Calculated properties

rev-vdW-DF2 gives K2CuIrCl6 (space group R-3) a net magnetic moment μ of 0.00 μB/atom.
GGA-PBE predicts that HO–Si–CH2–Si–CN dimers at −1% strain has a sum of the strain and steric energies of 0.43 eV per dimer and an IE of 6.09 eV.
GGA-PBE predicts that the (100) surface of Ni3S4 (space group Fd-3m) (no spin) has a surface formation energy of 0.50 J m-2.
r2SCAN meta-GGA gives the cubic perovskite KPaO3 (100) surface (differently terminated) (remark: may be polar) a surface formation energy of 1.43 J m-2.
Our DFT code (r2SCAN) gives CdTe co-doped with 10^18 cm⁻³ Cu and 10^19 cm⁻³ S and grown at 400 °C with an anion share of 1 (remark: in holes, at the solubility limit) a base-10 logarithm of the doping limit per cm³ of 19.18.
VASP (PBE, rigid bands) gives the Br/Si2/H slab (ε = +1%, ps = 1.65×10¹³ cm⁻²) a Stark-effect gap shift ΔEg of 31 meV.
DD-r2SCANH with spin-orbit coupling predicts that YBi3(AsO4)4 (space group P1) has a calculated band gap of 5.40 eV.
r2SCAN meta-GGA predicts that HgBeGeS4 (space group I-4) has a mean atomic volume of 21.0 Å³/atom.
r2SCAN meta-GGA predicts that ReAl2 (space group I4/mmm) has an E_f of -0.29 eV per atom.
Our DFT code (r2SCAN) gives GaAs doped to 10^15.8 cm⁻³ with zinc and grown at 875 °C with the anion chemical potential a fraction 0.5 of the way from the anion-poor to the anion-rich limit (remark: in holes, at the solubility limit) a base-10 logarithm of the doping limit per cm³ of 20.65.
r2SCAN+rVV10 predicts that Rb2Si5O11 (space group C2) has an E_f of -2.88 eV per atom.
r2SCAN+rVV10 predicts that Sr4PNI2 (space group P2/m) has a net magnetic moment μ of 0.00 μB/atom.